Simulation summary

- SiHI2 adsorbed on Si-terminated CoSi2(111) precovered with 2.7 Me-amd per nm², 1.49 nm² cell, Me-amd: N,N'-dimethylacetamidinate: r2SCAN+rVV10//rev-vdW-DF2 (remark: the same calculation in rev-vdW-DF2 missed its lab check on clean surfaces; the layer rearranges into a higher form than its reference, and a lower one may exist; an adsorbed state may be short-lived; the layer has a lower arrangement that the search missed; the clean surface's cell may differ in width) E_ads − E_ads(clean surface), positive if weaker 0.43 eV
- CO2 adsorbed on Ir(211) precovered with 9.1 CO per nm², 1.09 nm² cell: RPBE//rev-vdW-DF2 (remark: the same calculation in rev-vdW-DF2 missed its lab check on clean surfaces; it binds differently on the clean surface) E_ads − E_ads(clean surface), positive if weaker 0.35 eV
- CH3OH on the hfac-covered Rh(111) surface (1.3 hfac nm⁻²), 1.57 nm² cell, hfac: hexafluoroacetylacetonate: r2SCAN+rVV10//rev-vdW-DF2 (remark: the same calculation in rev-vdW-DF2 missed its lab check on clean surfaces; the slab's lower magnetic state isn't used; the clean surface's cell may differ in width) E_ads − E_ads(clean surface), positive if weaker -0.51 eV
- CO-precovered Mo(110) (9.1 CO per nm²) with adsorbed Mo(CH2CHCH2)4, 1.75 nm² cell: r2SCAN+rVV10//rev-vdW-DF2 (remark: the same calculation in rev-vdW-DF2 missed its lab check on clean surfaces; includes a transfer of charge that depends on the cell, and is probably overstated; it binds differently on the clean surface) E_ads − E_ads(clean surface), positive if weaker 1.91 eV